Computed values

[HSE06 on r2SCAN geometries] amorphous In-Ga-Zn oxide (In:Ga:Zn = 4:1:1), In atom (bonded to 5 O at 2.04 to 2.23 Å), defect-free, quenched sample 4 (remark: such values missed their lab check, which had only other elements; a learned potential made the glass): ¹¹⁵In quadrupolar coupling constant C_Q = -219 MHz
[HSE06 on r2SCAN geometries] amorphous In-Ga-Zn oxide (In:Ga:Zn = 2:1:1), In atom (with a share of the trapped electrons; neighbours O at 2.15 and 2.55 Å; H at 2.34 Å; nearest metal Zn at 2.95 Å; 2.34 Å from the defect) at an O vacancy holding one H (charge -1; as H on metal; the missing O was bonded to 1 In, 1 Ga and 1 Zn; nearest metals In at 2.2 Å, In at 2.6 Å, Ga at 3.3 Å, Zn at 3.6 Å and Ga at 3.8 Å) (remark: such values missed their lab check, which had only other elements; a learned potential made the glass; it may ionize in a larger cell; metals trap two of the electrons, and in HSE06 such forms are almost never as stable as charge +1; includes a lasting rearrangement of the glass): ¹¹⁵In quadrupolar coupling constant C_Q = -391 MHz, asymmetry ηQ of the quadrupole coupling tensor = 0.08